DFT results

## InGaZnO4 (amorphous, quench rate = 3 K/ps), Ga atom (bonded to 5 O; 2.23 Å from the defect) at an O vacancy holding one H (charge -1; as H on metal; the missing O was bonded to 1 In, 1 Ga and 2 Zn; nearest metals Zn at 1.6 Å, Zn at 1.9 Å, Ga at 2.2 Å, In at 2.6 Å and Ga at 3.0 Å)
DFT (r2SCAN) results
remark: such values missed their lab check; a learned potential made the glass; metals trap two of the electrons, and in HSE06 such forms are almost never as stable as charge +1
quadrupole coupling C_Q of ⁷¹Ga: 21.3 MHz
field-gradient asymmetry η: 0.08